DFT results

HSE06 on r²SCAN geometries predicts that an O atom (bonded to 1 In and 2 Ga; 3.04 Å from the defect) at interstitial H (charge -1; as a hydroxyl; nearest metals Ga at 2.5 Å, Zn at 2.5 Å, In at 2.7 Å, Zn at 3.0 Å and In at 3.1 Å) in underdense amorphous InGaZnO4 of density 5.24 g/cm³ (remark: such values missed their lab check; a learned potential made the glass; it may ionize in a larger cell; metals trap two of the electrons, and in HSE06 such forms are almost never as stable as charge +1; includes a lasting rearrangement of the glass) has a ¹⁷O QCC (C_Q) of 5.66 MHz.